Formula; System; Functional; Remark; Result
bilayer of a-SiO₂ on top of a-InGaZnO₄; "O vacancy (charge 0; 2.2 Å into the amorphous InGaZnO4 from the interface; nearest its centre are Ga at 1.6 Å, Zn at 1.6 Å and Zn at 1.7 Å) in a stack"; PBEsol on HSE06 geometries; "atoms' shifts narrowly missed their lab check; one small model of the interface"; "initial-state O 1s core-level shift (CLS) in binding energy due to the defect for a single atom at 3.1 Å from its centre (3rd highest in value of 3 inequivalent sites there) 0.00 eV; defect-induced O 1s BE shift without final-state effects (one atom 3.1 Å from the defect center, 2nd highest signed value of the 3 site types there) 0.06 eV; defect-induced initial-state O 1s binding-energy shift for one atom 3.1 Å from the defect center (highest value among 3 site types at that distance) 0.13 eV; defect-induced O 1s core-level binding energy shift (initial-state approximation, single atom at 3.2 Å from the defect centre, lower-valued of 2 groups there) -0.03 eV; initial-state O 1s BE shift due to the defect for the atom with the higher of 2 distinct values 3.2 Å from its center 0.11 eV; defect-induced initial-state O 1s core-level shift for one atom 3.3 Å from the defect center 0.01 eV"
interface model of orthorhombic Hf₀.₅Zr₀.₅O₂(100) on a-SiO₂; "O vacancy with added 2 F (charge 0; at the interface; nearest its centre are F at 1.0 Å, Hf at 1.6 Å and F at 1.7 Å) in a stack"; PBEsol on HSE06 geometries; "atoms' shifts narrowly missed their lab check; one small model of the interface; the alloy is an ordered stand-in"; "defect-induced initial-state O 1s core-level shift for one atom 3.7 Å from the defect center -0.01 eV; defect-induced O 1s core-level binding energy shift (initial-state approximation, single atom at 3.8 Å from the defect centre, lower-valued of 2 groups there) -0.16 eV; initial-state O 1s BE shift due to the defect for the atom with the higher of 2 distinct values 3.8 Å from its center 0.20 eV; defect-induced initial-state O 1s core-level shift for one atom 3.9 Å from the defect center -0.01 eV; defect-induced initial-state O 1s core-level shift for one atom 4.1 Å from the defect center -0.05 eV; defect-induced initial-state O 1s core-level shift for one atom 4.8 Å from the defect center 0.07 eV"
TiN(111)/o-Hf₀.₅Zr₀.₅O₂/TiN(111) heterostructure with extra O at an areal density of 5.6 nm⁻²; "Cl on O's site (1.5 Å into the orthorhombic Hf0.5Zr0.5O2 from the electrode's outer plane that the polarization points towards; nearest its centre are Cl at 0.0 Å, Ti at 2.4 Å and Hf at 2.4 Å) in a stack"; PBEsol on r²SCAN geometries; "atoms' shifts narrowly missed their lab check; one small model of the interface; the oxide has a head-to-head domain wall"; "defect-induced initial-state O 1s core-level shift for one atom 2.8 Å from the defect center -0.08 eV; defect-induced initial-state O 1s core-level shift for one atom 2.9 Å from the defect center 0.12 eV; defect-induced initial-state O 1s core-level shift for one atom 3.0 Å from the defect center 0.07 eV; defect-induced initial-state N 1s core-level shift for one atom 3.0 Å from the defect center -0.03 eV; defect-induced initial-state O 1s core-level shift for one atom 3.1 Å from the defect center 0.03 eV; defect-induced initial-state N 1s core-level shift for one atom 3.1 Å from the defect center 0.06 eV"
bilayer of a-HfO₂ on top of a-InGa₃Zn₂O₈; "O vacancy with added 2 H (charge +4; 1.0 Å into the amorphous HfO2 from the interface; nearest its centre are O at 1.5 Å, H at 1.6 Å and O at 1.8 Å) in a stack"; PBEsol on HSE06 geometries; "atoms' shifts narrowly missed their lab check; one small model of the interface; includes a wider rearrangement of the stack; the passivant doesn't stay bonded at the defect"; "defect-induced initial-state O 1s core-level shift for one atom 1.5 Å from the defect center 1.54 eV; defect-induced initial-state O 1s core-level shift for one atom 1.8 Å from the defect center 0.57 eV; defect-induced initial-state Hf 4f core-level shift for one atom 2.0 Å from the defect center 0.81 eV; defect-induced O 1s core-level binding energy shift (initial-state approximation, single atom at 2.3 Å from the defect centre, lower-valued of 2 groups there) 0.59 eV; initial-state O 1s BE shift due to the defect for the atom with the higher of 2 distinct values 2.3 Å from its center 1.17 eV; defect-induced initial-state Hf 4f core-level shift for one atom 2.4 Å from the defect center 0.84 eV"
Si4O5N2 on Si(001); "Si dangling bond (backed by three Si, a model of the Pb1 centre) with added O (charge -1; 0.2 Å into the Si from the interface; nearest its centre are O at 0.8 Å, Si at 0.8 Å and Si at 2.4 Å) in a stack"; PBEsol on HSE06 geometries; "atoms' shifts narrowly missed their lab check; one small model of the interface"; "defect-induced initial-state O 1s core-level shift for one atom 3.1 Å from the defect center -0.68 eV; defect-induced initial-state O 1s core-level shift for one atom 3.2 Å from the defect center -1.02 eV; defect-induced initial-state O 1s core-level shift for one atom 3.3 Å from the defect center -0.33 eV; defect-induced initial-state Si 2p core-level shift for one atom 3.5 Å from the defect center -0.65 eV; defect-induced O 1s core-level binding energy shift (initial-state approximation, single atom at 3.7 Å from the defect centre, lower-valued of 2 groups there) -0.40 eV; initial-state O 1s BE shift due to the defect for the atom with the higher of 2 distinct values 3.7 Å from its center -0.29 eV"
La-doped HfO₂/SiO₂ bilayer on the Si(001) substrate; "O vacancy with added H (charge +3; 2.2 Å into the amorphous HfO2 from the SiO2/HfO2 interface nearest the channel's upper face; nearest its centre are H at 0.0 Å, O at 1.0 Å and O at 1.6 Å) in a stack"; PBEsol on HSE06 geometries; "atoms' shifts narrowly missed their lab check; one small model of the interface; includes a wider rearrangement of the stack; atoms move off their sites; the passivant doesn't stay bonded at the defect"; "defect-induced initial-state O 1s core-level shift for one atom 1.0 Å from the defect center 1.22 eV; defect-induced initial-state O 1s core-level shift for one atom 1.6 Å from the defect center 0.81 eV; defect-induced initial-state O 1s core-level shift for one atom 2.2 Å from the defect center 0.47 eV; defect-induced initial-state Si 2p core-level shift for one atom 2.5 Å from the defect center 0.52 eV; defect-induced Hf 4f core-level binding energy shift (initial-state approximation, single atom at 2.6 Å from the defect centre, lower-valued of 2 groups there) 0.58 eV; initial-state Hf 4f BE shift due to the defect for the atom with the higher of 2 distinct values 2.6 Å from its center 0.79 eV"